Computed values

Task: estimate the r2SCANh result for PbLu15W7TcO48 [P1].
Answer: formation energy -3.1 eV atom⁻¹

Task: estimate the r²SCAN result for ThZrO₄ [P2/c].
Answer: formation energy -3.9 eV atom⁻¹

Task: estimate the r²SCAN result for Cs₂Y₆Ge₅Se₇ [P1].
Answer: formation energy -1.4 eV atom⁻¹

Q: What does r²SCAN give for CsSc₈Te₁₀ [Pmm2]?
A: The formation energy is -1.4 eV atom⁻¹.